Computed values

O-precovered Mo(110) (θ = 0.5 ML, threefold hollows, 2×1 structure), aniline adsorbed, 1.12 nm² cell by r²SCAN+rVV10 -> adsorption-induced change in cell dipole moment, positive with the positive end outward 0.59 e Å, work function change upon adsorption -0.95 eV, zero-point energy correction to the adsorption energy 0.07 eV, adsorption entropy from harmonic vibrational frequencies at 250 °C and 1 bar -186 J/(mol K)
Cl on O's site in amorphous In-Ga-Zn oxide (In:Ga:Zn = 10:1:1), at an O site originally bonded to In at 2.01 Å, In at 2.12 Å, In at 2.14 Å by r²SCAN (remark: a learned potential made the glass; not checked against measurements; one site in one model; in a larger cell the conduction band may take its electrons) -> E_c − ε(+1/-1) -0.93 eV
polar orthorhombic (Pca21) HfO2 with N on 3.12% of the anion sites and compensating vacancies on 1.56% of the O sites, (001) film at +2% biaxial strain, Hf32O61N2 cell by r²SCAN+rVV10 -> cell volume normalized per cation site 34.16 Å³, average polar anion displacement relative to the fluorite structure 0.256 Å, average in-plane normal stress, (σ_1 + σ_2)/2, tension positive 8.8 GPa
MoN (Pnma), Ru migration by the vacancy mechanism, on Mo's site, paired with a vacancy of Mo, axes b < c < a by RPBE on r²SCAN geometries (remark: not checked against measurements; the perfect host can distort, which makes this less sure) -> vacancy–solute binding energy, positive for attraction 0.24 eV
gaseous Rh(allyl)⁺, doublet, cation of: (allyl)rhodium by ωB97X-D3(BJ) -> length of the shortest bond between central Rh and ligand C 2.098 Å, largest Rh–C separation between centre and ligand 2.109 Å
amorphous HfO₂ with 6.7 OH/nm², reaction O-H* + HfI4 → O-HfI3* + HI at a full inhibitor layer of bis(dimethylamino)dimethylsilane (bound by SiMe2(NMe2)2 + H* → SiC4H12N* + C2H7N; 1.7 per nm²), 1.19 nm² cell, gas at 10 Pa by transition-state theory on rev-vdW-DF2//r²SCAN+rVV10 (remark: not checked against measurements; an unconfirmed saddle; one patch of a glass that a learned potential made; other bonds change too; with estimated vibrations) -> common logarithm of the rate coefficient for the reverse process (per second) at 250 °C -4.4, log10 of the probability of reaction per gas-surface collision at 250 °C -0.7
adsorbed [Ru(acac)3] on the (101̄1) surface of ruthenium, acac: acetylacetonate by rev-vdW-DF2 (remark: this method missed its lab check on binding energies; close to its periodic image, so may depend on the cell's size) -> adsorption free energy in the harmonic approximation at 200 °C and 10 Pa -3.74 eV, adsorption free energy in the harmonic approximation at 300 °C and 10 Pa -3.32 eV, adsorption free energy in the harmonic approximation at 400 °C and 10 Pa -2.91 eV
amorphous Ta₂O₅ with 4.7 OH/nm², reaction O-H* + HfCp2Me2 → O-Hf(C5H5)2Me* + CH4 (HfCp2Me2 = bis(cyclopentadienyl)dimethylhafnium), 1.27 nm² cell, gas at 10 Pa by transition-state theory on rev-vdW-DF2//r²SCAN+rVV10 (remark: this method missed its lab check on sticking probabilities; one patch of a glass that a learned potential made; the saddle covers only part of the step; the slab has a lower form) -> log10 of the net turnover frequency in s⁻¹ at 150 °C, neglecting competing reactions 4.1, log10 of the net turnover frequency in s⁻¹ at 250 °C, neglecting competing reactions 4.1, log10 of the net turnover frequency in s⁻¹ at 350 °C, neglecting competing reactions 3.8, log10 of the net turnover frequency in s⁻¹ at 450 °C, neglecting competing reactions 3.2
Al-terminated C2/m CuAl(001) under a thin melt-quenched TiN layer, layer of 44 atoms per nm², mean of 2 samples, cut with its top layer 0.22 Å above the next (Al) layer, termination variant 1, 146 Å² surface cell, cell with β = 125° by r²SCAN + Boltzmann transport (remark: this method missed its lab check on pure metals; a learned potential made the layer; the bare face reconstructs in this cell; so thin a layer can crystallize, which makes the result depend on the cell) -> degree of diffuse electron scattering, 1 - p (0 when purely specular) 0.813, direction-averaged (ρ − ρ_bulk)·d per surface of a thick film 19.07 μΩ cm nm, Δρ·d per surface, thick-film limit, I ∥ [010] 14.96 μΩ cm nm, Δρ·d per surface, thick-film limit, I ∥ [100] 23.17 μΩ cm nm
SiF₄ on an initially clean (111) surface of Cu₂O, coverage 0.81 per nm², intact by r²SCAN+rVV10 (remark: distant slab atoms move, so it may depend on the cell's size; the surface is metastable, as it has a lower form) -> shortest F-Cu bond length between adsorbate and surface 1.94 Å, shortest Si-O bond length between adsorbate and surface 1.69 Å, maximum change in Si–F bond length upon adsorption 0.200 Å
Hf₃P (P4₂/n) by RPBE//rev-vdW-DF2 (remark: not checked against measurements) -> formation enthalpy (from solid Hf and black phosphorus) -0.8 eV atom⁻¹
non-crystalline In–Ga–Zn oxide with [In]:[Ga]:[Zn] = 1:1:4, Zn atom (bonded to 4 O; 3.93 Å from the defect) at an O vacancy (charge 0; the missing O was bonded to 1 In, 1 Ga and 1 Zn; nearest metals Ga at 1.4 Å, Zn at 1.5 Å, In at 2.8 Å, Ga at 3.3 Å and Zn at 3.5 Å) by r²SCAN (remark: not checked against measurements; a learned potential made the glass; with the core hole its sign may differ) -> initial-state Zn 1s core-level binding energy shift relative to the Zn average in the defect-free film 0.29 eV, change in the atom's initial-state Zn 1s binding energy on introducing the defect 0.07 eV
amorphous Ga-Zn oxide (Ga:Zn = 2:1), nearest metal to an H on metal at interstitial H (charge -1) by LAK ΔSCF on r²SCAN geometries (remark: not checked against measurements; a learned potential made the glass; most sites include a lasting rearrangement of the glass; most sites probably have a lower form) -> 1-sigma scatter of the Ga 2p core-electron binding energy shift (ΔCEBE) across 4 sites where the atom concerned is gallium 0.31 eV
OH-terminated Cu₂O(100) (5.6 bridging groups per nm², a model for native Cu oxide) relative to OH-terminated amorphous SiO₂ (4.1 groups per nm²), initial uptake of (2,4-dimethylpentadienyl)(ethylcyclopentadienyl)ruthenium with no inhibitor, precursor at 10 Pa by transition-state theory on optB88-vdW//r²SCAN+rVV10 (no better than guessing on published processes) (remark: r2SCAN+rVV10 missed its lab check on sticking probabilities; first steps on ideal surfaces, not a film's selectivity; one patch of a glass that a learned potential made; the slab has a lower form; this approach missed its lab check on selectivity; uptake on SiO2 is rough; uptake on oxidised Cu may be too low) -> log₁₀ of the uptake-rate ratio of oxidized Cu to SiO₂ at 250 °C -2.4, log₁₀ of the uptake-rate ratio of oxidized Cu to SiO₂ at 350 °C -3.1
bare Rh(111), S atom (bonded to 3 Rh of the surface) of reacted H2S (split into S (on Rh) and 2 × H (on Rh)), coverage 1.01 per nm² by RPBE ΔSCF on r²SCAN+rVV10 geometries (remark: other products may be lower) -> S 2p3/2 core-electron binding energy (CEBE) from E_F on a scale anchored to one measured line 161.75 eV
a-Si₃N₄ with 4.3 NH₂/nm² and 4.3 NH/nm², HfI4 adsorbed on a full inhibitor layer of acetylacetone (enol) (bound by Hacac + NH2* → C5H7O2* + NH3; 3.4 per nm²), 1.16 nm² cell by transition-state theory on r²SCAN+rVV10 (remark: not checked against measurements; one patch of a glass that a learned potential made; the slab has a lower form; with estimated vibrations) -> molecular desorption activation energy from the local Arrhenius slope at 250 °C 1.47 eV, log10(ν_des / s⁻¹) for desorption of the intact molecule at 250 °C 19.8, lg(k_des/s⁻¹), molecular desorption, T = 150 °C 2.2, lg(k_des/s⁻¹), molecular desorption, T = 250 °C 5.6, lg(k_des/s⁻¹), molecular desorption, T = 350 °C 7.9
gas-phase reaction CoCp(CO)2 → Co(CO)2 + Cp by a collision-limit estimate on CCSD(T)//PBE0-D3(BJ) (remark: not checked against measurements; a large T1 diagnostic) -> upper bound on log10(k∞/s⁻¹) at 200 °C -23.9, upper bound on log10(k∞/s⁻¹) at 300 °C -16.3, upper bound on log10(k∞/s⁻¹) at 400 °C -11.0
a-InGaZnO₄ (cooling rate 270 K/ps), In atom (bonded to 5 O; 3.62 Å from the defect) at an O vacancy holding one H (charge -1; as H on metal; the missing O was bonded to 2 In, 1 Ga and 1 Zn; nearest metals In at 1.9 Å, Ga at 1.9 Å, Zn at 2.0 Å, In at 2.7 Å and Ga at 3.6 Å) by r²SCAN (remark: such values missed their lab check, which had only other elements; a learned potential made the glass; it may ionize in a larger cell; metals trap two of the electrons, and in HSE06 such forms are almost never as stable as charge +1; the sign means little, as η is near 1) -> ¹¹⁵In quadrupole coupling C_Q (eQV_zz/h) 271 MHz, asymmetry parameter of the nuclear quadrupole interaction 0.96
AlNi (Pm3̄m), Mn substituting for Ni at the (110) antiphase boundary, with a shift of 1/2[1-11], after sliding sideways from the ideal structure by r²SCAN -> magnetic moment of Mn at the site nearest the fault plane 3.26 Bohr magnetons, μ(Mn) far from the fault 3.07 Bohr magnetons
amorphous oxide of In and Ga in the atomic ratio 1:2, O atom (neighbours Ga at 1.84 Å (which has 3 O), Ga at 1.94 Å (5 O), Ga at 2.04 Å (5 O); 3.88 Å from the defect) at an O vacancy holding one H (charge 0; as H on metal; the missing O was bonded to 3 In and 1 Ga; nearest metals Ga at 1.8 Å, In at 2.2 Å, In at 2.4 Å, In at 2.8 Å and Ga at 3.0 Å) by LAK on r²SCAN geometries (remark: not checked against measurements; a learned potential made the glass; this form is never the stable one in HSE06) -> ¹⁷O isotropic hfcc -70.0 MHz, ¹⁷O HFC tensor principal value of least magnitude -54.0 MHz, ¹⁷O hyperfine principal value (intermediate in magnitude) -54.0 MHz, largest-magnitude ¹⁷O A-tensor principal component -103 MHz
gas-phase dissociation Ga(allyl)Me⁺ → GaMe + allyl⁺ by ωB97M-V//ωB97X-D3(BJ) (remark: not checked against measurements) -> ΔE_diss(0 K) 2.85 eV
organosilicate glass (SiCOH) with two methyl groups to three Si (modelled as Si27C18O45H54), reaction Si-O + H2 → Si-H + H-O of one molecule with one Si-O bond, at one 1.64 Å bond picked for a low transition state, with the attacked Si bonded to 3 O and 1 C, and the leaving O to 2 Si at an angle of 127° to the bond by r²SCAN+rVV10 (remark: this method missed its lab check on reaction energies; the glass is a bond-switching model) -> ΔG_rxn (25 °C, each gas at 1 bar) 1.58 eV, ΔG_rxn (400 °C, each gas at 1 bar) 2.02 eV, ΔG_rxn (900 °C, each gas at 1 bar) 2.61 eV
otherwise H-covered 4H-SiC(000-1) with bilayer steps, reaction SiH3Cl(g) → SiH3* + Cl* (dissociative adsorption; SiH3 goes to the C atom and Cl to the Si atom) at an atom of a step's edge and a top atom bonded to it (bare Si and bare C), 2.62 nm² cell by r²SCAN+rVV10 (remark: this method missed its lab check on barriers; no saddle was found; the barrier from the intact adsorbed state is unknown) -> activation energy relative to the initial point of the path 0.00 eV
gas-phase dissociative ionization e⁻ + MoMeCl2 → MoCl2 + CH3⁺ + 2 e⁻ by B2GP-PLYP-D3(BJ)//ωB97X-D3(BJ) (remark: not checked against measurements) -> reaction threshold energy from thermochemistry at 0 K 12.25 eV